Simulation summary

Calculations on the aqueous cleavage of the Si-O bond of Si(OH)3-OSi(OH)3 (a cluster model of SiO2) by water (3 further explicit waters, in pure water, associative path) with PBE0-D3(BJ)/SMD//B3LYP-D4 (remark: this method missed its lab check; in ωB97M-V/SMD it lies below a neighboring minimum, so is no barrier from that side) yield a Gibbs free energy of the first transition state (Si-O bond formation and 2 H transfers) relative to the separated reactants at 25 °C of 65.7 kJ/mol and a G_rel of transition state 2 (H transfer and Si–O bond rupture, 25 °C, zero at the isolated reactants) of 72.1 kJ/mol. With DLPNO-CCSD(T)/CBS//B3LYP-D4 plus ωB97M-V/SMD solvation, we obtain for the aqueous cleavage of the B-O bond of [B(OH)F2-OSiH3]⁻ (a cluster model of borosilicate glass) by water (3 further explicit waters, in pure water, dissociative path) (remark: this method missed its lab check; no saddle was found, so a constrained structure stands in for it) a Gibbs energy of the first transition state relative to the separated reactants (B-O breaks, 25 °C) of 110.0 kJ/mol. Calculations on aqueous-phase scission of the silicon–germanium bond in SiH2(GeH3)-GeH3 (a molecular model for SiGe) by NH3 (3 further explicit waters, etchant at 1 mol/L, direct path with no adduct) with ωB97M-V/C-PCM//B3LYP-D4 (remark: this method missed its lab check; no saddle was found, so a constrained structure stands in for it) yield a Gibbs free energy change from the isolated reactants to the first transition state, where the silicon–nitrogen bond forms and the silicon–germanium bond breaks, at 25 °C of 124.4 kJ/mol. With r2SCAN-D4/SMD//B3LYP-D4, we obtain for aqueous-phase scission of the silicon–oxygen bond in Si(OSiH3)(OH)F-OSiH3 (a molecular model for SiO2) by H3PO4 (3 further explicit waters, etchant at 1 mol/L, associative path) (remark: this method missed its lab check; in ωB97M-V/SMD it lies below a neighboring minimum, so is no barrier from that side) an activation free energy from the separated reactants to the first transition state (Si–O bond formation) at 25 °C of 30.8 kJ/mol.